amorphous SiO₂ surface with an OH density of 4.1 nm⁻², reaction O-H* + Ir(acac)3 → O-Ir(acac)2* + Hacac (Ir(acac)3 = tris(acetylacetonato)iridium) at a full inhibitor layer of (dimethylamino)trimethylsilane (bound by SiMe3(NMe2) + H* → SiC3H9* + C2H7N; 2.8 per nm²), less one molecule per cell,, 1.45 nm² slab cell, gas phase at 10 Pa; transition-state theory on optB88-vdW//r2SCAN+rVV10 (remark: not checked against measurements; one patch of a glass that a learned potential made; the slab has a lower form; with estimated vibrations); lg(k_des/s⁻¹) for gaseous product desorption, T = 250 °C: 10.2